## Ga3PAsSb (Imm2), on the lattice of In3PAsSb
DFT (PBE) results
average nearest-neighbor distance: 2.684 Å
Ga-site bond length averaged over the 4 nearest neighbours: 2.713 Å

## SrGeCO (P3m1), in the SrSnCO lattice
DFT (PBEsol) results
average nearest-neighbor distance: 2.098 Å
Ge-site bond length averaged over the 4 nearest neighbours: 2.136 Å

## spinel LiCr₂O₄, in the LiMo₂O₄ lattice
DFT (PBEsol) results
average nearest-neighbor distance: 1.964 Å
Cr-site bond length averaged over the 6 nearest neighbours: 1.958 Å

## Ga₄Te₂SeS (P3m1)
PBE+D3(BJ) results
average nearest-neighbor distance: 2.502 Å
lattice constant a: 3.898 Å
cell parameter along the c axis: 16.15 Å
Ga-site bond length averaged over the 4 nearest neighbours: 2.529 Å

## ThCr2Si2-type LaPd₂As₂, under biaxial strain of +4.5% in the (001) plane, other dimensions fixed
r2SCAN meta-GGA results
average nearest-neighbor distance: 2.779 Å
shortest bond length from As to its first coordination sphere: 2.605 Å
maximum distance from As to its first-shell neighbors: 2.614 Å

## rock-salt LiCl (Fm3̄m), (001)-plane biaxial strain: +2%
r2SCAN meta-GGA results
remark: doubtful
average nearest-neighbor distance: 2.503 Å
shortest bond length from Li to its first coordination sphere: 2.503 Å
maximum distance from Li to its first-shell neighbors: 2.591 Å
lattice strain perpendicular to the (001) planes: -1.476 %

## CoNi₂Sn₆ (I4/mmm), under biaxial strain of -2.4% in the (001) plane, other dimensions fixed
DFT (PBEsol) results
average nearest-neighbor distance: 2.618 Å
shortest bond length from Sn to its first coordination sphere: 2.614 Å
maximum distance from Sn to its first-shell neighbors: 3.106 Å

## layered perovskite Sr₂MoO₄, [110] axis strained by +2.4%, remaining dimensions unchanged
DFT (PBEsol) results
average nearest-neighbor distance: 2.127 Å
shortest bond length from Mo to its first coordination sphere: 1.961 Å
maximum distance from Mo to its first-shell neighbors: 2.092 Å

## TaNbC2 (P-6m2), +1.5% biaxial strain in the (0001) plane, other dimensions held
DFT (PBE) results
average nearest-neighbor distance: 2.292 Å
shortest bond length from Ta to its first coordination sphere: 2.289 Å
maximum distance from Ta to its first-shell neighbors: 2.299 Å

## ZnTiPt₂ (Fm3̄m), in the LiTiPt₂ lattice
DFT (PBE) results
average nearest-neighbor distance: 2.666 Å
Zn-site bond length averaged over the 8 nearest neighbours: 2.666 Å

## VO₂ (P4₂/mnm), in the SnO₂ lattice
DFT (PBEsol) results
average nearest-neighbor distance: 2.035 Å
V-site bond length averaged over the 6 nearest neighbours: 2.064 Å

## V₃Mn₃Ga₂N₂ (P4̄m2), under biaxial strain of -1.5% in the (110) plane, other dimensions fixed
DFT (PBE) results
average nearest-neighbor distance: 2.059 Å
shortest bond length from Ga to its first coordination sphere: 2.644 Å
maximum distance from Ga to its first-shell neighbors: 2.770 Å

## HfGeO₄ (Pnc2)
DFT (PBE) results
remark: doubtful
average nearest-neighbor distance: 1.894 Å

## IrO₂ (P4₂/mnm), under biaxial strain of -4.5% in the (001) plane, other dimensions fixed
DFT (PBE) results
average nearest-neighbor distance: 1.911 Å
shortest bond length from Ir to its first coordination sphere: 1.911 Å
maximum distance from Ir to its first-shell neighbors: 1.969 Å

## Ge2SbGaTe5 (P3m1), +1.6% biaxial strain in the (0001) plane, other dimensions held
rev-vdW-DF2 results
average nearest-neighbor distance: 2.950 Å
shortest bond length from Te to its first coordination sphere: 2.804 Å
maximum distance from Te to its first-shell neighbors: 3.206 Å

## CeOSe (F4̄3m), in the CeOS lattice
DFT-LDA results
average nearest-neighbor distance: 2.586 Å
Se-site bond length averaged over the 4 nearest neighbours: 2.586 Å